First-principles data

formula  space group  system  method  remark  result
the gas-phase dissociation GaCl3(NH3) → GaCl3 + NH3  -  -  B2GP-PLYP-D3(BJ)//ωB97X-D3(BJ)  not checked against measurements  bond dissociation energy at 0 K 1.33 eV
tantalum monocarbide (TaC)  Fm-3m, no. 225  Si impurity, chemical-potential range limited by precipitation of the pure elements or by vacancies forming spontaneously, without other compounds as competing phases  RPBE on r2SCAN geometries  the same calculation in r2SCAN missed its lab check  activation energy for C-vacancy-mediated diffusion at equilibrium under Ta-rich conditions, referenced to the most stable site 3.99 eV; equilibrium activation energy Q for diffusion via C vacancies in the C-rich limit, measured from its lowest-energy site 5.24 eV
amorphous Si3N4 with 4.3 NH2 and 4.3 NH per nm²  -  reaction N-H* + MoO2Br2 → N-MoO2Br* + HBr, 1.16 nm² cell  rev-vdW-DF2//r2SCAN+rVV10  not checked against measurements; its edge-sharing tetrahedra may be unusually reactive; one patch of a glass that a learned potential made; the slab has a lower form  overall reaction energy, separated reactants to separated products -0.02 eV; overall reaction energy, separated reactants to separated products (annealed surface) -0.14 eV
second transition state in the aqueous cleavage of the In-O bond of In(OH)2(H2O)-OZn(OH)(H2O)2 (a cluster model of an oxide of In, Ga, Zn or Sn, such as IGZO or ITO) by F⁻  -  3 further explicit waters, etchant at 1 mol/L, a path on which the metal first binds the new group; at this point: In-O breaks  B3LYP-D4/C-PCM  -  In–O distance to the leaving group 3.111 angstrom; magnitude of the imaginary wavenumber 101 1/cm
HF adsorbed on bare anatase TiO2(001)  -  coverage 0.78 per nm², reacted: split into F (on Ti) and H (on O), 1 F-H bond opened  r2SCAN+rVV10  the real surface's reconstruction is left out  Ec^nl contribution to E_ads -0.04 eV
low-density amorphous InGaZnO4 (5.24 g/cm³)  -  O atom (bonded to 2 Ga and 1 Zn; 3.66 Å from the defect) at an O vacancy holding two H (charge 0; as two H on metals; the missing O was bonded to 2 In and 1 Ga; nearest metals Ga at 1.8 Å, In at 2.3 Å, In at 2.4 Å, Ga at 3.2 Å and Ga at 3.4 Å)  DFT (r2SCAN)  not checked against measurements; a learned potential made the glass; with the core hole its sign may differ  O 1s BE shift (initial state only) vs. mean O BE of the defect-free film -0.46 eV; initial-state O 1s core-level shift (CLS) from the same atom's binding energy in the pristine structure 0.09 eV
zinc(II) oxide (ZnO)  P6_3mc, no. 186  I2-type BSF on (0001), 3% compressive strain normal to the plane, including the work done against the constant normal stress  PBEsol on r2SCAN geometries  not checked against measurements  planar fault energy 69.7 mJ/m²
tungsten (W)  Im-3m, no. 229  P–vacancy complex, equilibrium vacancies, 1 bar PH3 + 1 bar H2, compound formation excluded  DFT (r2SCAN)  not checked against measurements  base-10 logarithm of the solid solubility of phosphorus at 100 °C in atoms per matrix atom -16.8; base-10 logarithm of the solid solubility of phosphorus at 400 °C in atoms per matrix atom -8.5; base-10 logarithm of the solid solubility of phosphorus at 800 °C in atoms per matrix atom -4.5
sinoite (disilicon dinitride oxide)  -  Cu dopant on a Si site (Cu(Si)), charge 0, spin 3/2, about C1 symmetry, nucleus: Cu with 1 O at 1.81 Å and 3 N at 1.87 to 1.89 Å, part of the defect and with the most spin  hybrid DFT (HSE06)  -  site spin magnetisation (Voronoi-cell integration) 0.940 electrons; l = 0 projected spin population in the atom's PAW sphere -0.005 electrons; p-orbital spin population in the atom's PAW sphere 0.015 electrons; d contribution to the site's PAW-sphere spin magnetisation 0.919 electrons
amorphous SiO2 with 4.1 OH per nm²  -  reaction O-H* + TiCl4 → O-TiCl3* + HCl at a full inhibitor layer of acetic acid (bound by AcOH + OH* → C2H3O2* + H2O; 3.4 per nm²), less one molecule per cell,, 1.45 nm² cell, gas at 10 Pa  transition-state theory on HSE06-D3(BJ)//r2SCAN+rVV10  not checked against measurements; one patch of a glass that a learned potential made; the slab has a lower form; with estimated vibrations  common logarithm of the net per-site reaction rate in s⁻¹ at 150 °C, competition from other reactions ignored 0.0; common logarithm of the net per-site reaction rate in s⁻¹ at 250 °C, competition from other reactions ignored 0.0; common logarithm of the net per-site reaction rate in s⁻¹ at 350 °C, competition from other reactions ignored 0.1
boron nitride (BN)  F-43m, no. 216  Mo interstitial defect (Mo(i))  DD-RSH-CAM  a lower state may be missing; not converged with the cell's size; this method missed its lab check on levels  FWHM at 300 K of the luminescence from electron capture by a centre of charge +1 0.63 eV
isolated system of one neutral manganese atom and one neutral tin atom  -  lowest state found, referenced to the free atoms  scalar-relativistic ωB97M-V  not checked against measurements  potential energy of interaction with the atoms 0.7 Å apart 611.7 eV; potential energy of interaction with the atoms 0.8 Å apart 375.6 eV; potential energy of interaction with the atoms 0.9 Å apart 243.2 eV; potential energy of interaction with the atoms 1 Å apart 160.4 eV; potential energy of interaction with the atoms 1.1 Å apart 106.1 eV; potential energy of interaction with the atoms 1.2 Å apart 70.24 eV
the gas-phase reaction Sn(NH2)2 → Sn(NH2) + NH2  -  -  a collision-limit estimate on ωB97M-V//PBE0-D3(BJ)  not checked against measurements  log10(k∞,max/s⁻¹) at 200 °C -17.5; log10(k∞,max/s⁻¹) at 300 °C -11.4; log10(k∞,max/s⁻¹) at 400 °C -7.2
gas-phase dissociative ionization e⁻ + Rh(CO)(CNMe) → Rh(CNMe) + CO⁺ + 2 e⁻  -  CNMe: methyl isocyanide  CCSD(T)//ωB97X-D3(BJ)  not checked against measurements  0 K thermochemical limit for the reaction 15.84 eV
amorphous In-Ga-Zn oxide (In:Ga:Zn = 2:2:1)  -  O atom (bonded to 2 In and 2 Ga; to 1 In and 2 Ga without the defect; 3.87 Å from the defect) at interstitial H (charge +1; as a hydroxyl; nearest metals Zn at 2.4 Å, In at 2.6 Å, In at 2.7 Å, Zn at 2.8 Å and Ga at 2.9 Å)  HSE06 on r2SCAN geometries  such values missed their lab check; a learned potential made the glass  ¹⁷O NMR quadrupolar coupling parameter C_Q -4.59 MHz
NHNH* dissociation to NHN* + H* over ε-TaN(10-11) with N termination  -  -  r2SCAN+rVV10//rev-vdW-DF2  the same calculation in rev-vdW-DF2 missed its lab check  transition-state energy relative to the adsorbed reactant 1.36 eV; transition-state level on the energy profile, with the gas-phase reactant as zero -3.57 eV